{"formula": "bare, unpassivated (100) MgO", "case": "surface Mg atom (bonded to 4 O, and to 2 F of the adsorbate; 0.2 Å above the adsorbate-free surface's top heavy atom) beside reacted F2 (split into 2 × F (on Mg)), coverage 0.71 per nm²", "xc": "r²SCAN ΔSCF on r²SCAN+rVV10 geometries", "remark": "its lab check passed, but had no case like this; other products may be lower", "Mg 2p3/2 binding energy shift relative to the substrate peak [eV]": 0.99, "initial-state contribution to the substrate-referenced magnesium 2p3/2 binding-energy shift [eV]": 0.55, "Mg 2p3/2 XPS shift due to final-state effects, measured from the substrate's own peak [eV]": 0.44}
{"formula": "hydroxylated monoclinic HfO2(-111), with 2.3 terminal OH and 2.3 bridging OH per nm²", "case": "Mg atom (bonded to 6 C, and to 2 O of the surface) of intact adsorbed MgCp2, coverage 0.76 per nm²", "xc": "HSE06 ΔSCF on r²SCAN+rVV10 geometries", "remark": "not checked against measurements; partly dissociated, with a bond stretched by over 18%", "core-level Mg 2p3/2 binding-energy shift (relative to Mg bonded to 10 C in gaseous MgCp2) [eV]": -1.20}
{"formula": "gaseous bis(ethylcyclopentadienyl)magnesium (Mg(EtCp)2)", "case": "Mg atom (bonded to 10 C), isolated molecule", "xc": "HSE06 ΔSCF on r²SCAN+rVV10 geometries", "remark": "its lab check passed, but lacked some of these elements", "core-level Mg 2p3/2 binding-energy shift (relative to Mg bonded to 10 C in gaseous MgCp2) [eV]": -0.30}
{"formula": "clean (0001)-oriented α-Al2O3 surface", "case": "Mg atom (bonded to 3 C, and to 3 O of the surface) of intact adsorbed MgCp2, coverage 0.73 per nm²", "xc": "r²SCAN ΔSCF on r²SCAN+rVV10 geometries", "remark": "not checked against measurements; partly dissociated, with a bond stretched by over 18%", "core-level Mg 2p3/2 binding-energy shift (relative to Mg bonded to 10 C in gaseous MgCp2) [eV]": -1.23, "initial-state part of the Mg 2p3/2 shift (relative to Mg bonded to 10 C in gaseous MgCp2) [eV]": -0.23, "final-state (screening) part of the Mg 2p3/2 shift (relative to Mg bonded to 10 C in gaseous MgCp2) [eV]": -1.00}
{"formula": "bare, unpassivated (110) NiAl", "case": "Mg atom (bonded to 5 C, and to 2 Ni and Al of the surface) of intact adsorbed MgCp2, coverage 1.08 per nm²", "xc": "r²SCAN ΔSCF on r²SCAN+rVV10 geometries", "remark": "not checked against measurements; partly dissociated, with a bond stretched by over 18%", "core-level Mg 2p3/2 binding-energy shift (relative to Mg bonded to 10 C in gaseous MgCp2, after adding the adsorbate-free surface's work function) [eV]": -1.42, "initial-state part of the Mg 2p3/2 shift (relative to Mg bonded to 10 C in gaseous MgCp2, after adding the adsorbate-free surface's work function) [eV]": 1.08, "final-state (screening) part of the Mg 2p3/2 shift (relative to Mg bonded to 10 C in gaseous MgCp2, after adding the adsorbate-free surface's work function) [eV]": -2.50}
{"formula": "α-cristobalite SiO2(101) with 4.9 single silanols per nm²", "case": "Mg atom (bonded to 10 C, and to O of the surface) of intact adsorbed Mg(EtCp)2, coverage 0.61 per nm²", "xc": "HSE06 ΔSCF on r²SCAN+rVV10 geometries", "remark": "not checked against measurements", "core-level Mg 2p3/2 binding-energy shift (relative to Mg bonded to 10 C in gaseous Mg(EtCp)2) [eV]": -0.27}
{"formula": "Ru(0001), with a quarter layer of O in hcp hollows (2×2)", "case": "Mg atom (bonded to 6 C, and to O of the surface) of intact adsorbed MgCp2, coverage 0.99 per nm²", "xc": "RPBE ΔSCF on r²SCAN+rVV10 geometries", "remark": "not checked against measurements; partly dissociated, with a bond stretched by over 18%", "core-level Mg 2p3/2 binding-energy shift (relative to Mg bonded to 10 C in gaseous MgCp2, after adding the adsorbate-free surface's work function) [eV]": -0.87}
{"formula": "pristine Mo(110)", "case": "Mg atom (bonded to 2 C, and to 4 Mo of the surface) of intact adsorbed MgCp2, coverage 0.89 per nm²", "xc": "RPBE ΔSCF on r²SCAN+rVV10 geometries", "remark": "not checked against measurements; partly dissociated, with a bond stretched by over 18%", "core-level Mg 2p3/2 binding-energy shift (relative to Mg bonded to 10 C in gaseous MgCp2, after adding the adsorbate-free surface's work function) [eV]": -2.32}